Computed values

We ran phonons alone in r2SCAN, at 300 K on orthorhombic Ca2InN (Cmcm, #63) and found that its electron mean free path λ at 300 K (r2SCAN, with any SOC correction) is 3.8 nm and its r2SCAN electron-phonon resistivity at 300 K, SOC-corrected where applicable is 103.06 μΩ-cm.